First-principles data

Formula & Case & Functional & Remark & E(+4/+3) − E$_V$, with E$_V$ of amorphous In$_2$O$_3$ [eV] \\
\hline
S-decorated O vacancy near the interface of amorphous HfO$_2$ on amorphous In$_2$O$_3$ & in the amorphous In$_2$O$_3$, 2.4 Å away from interface 1 & HSE06 & one site in one model; one charge is only metastable; includes a wider rearrangement of the stack; this method missed its lab check & 3.30 \\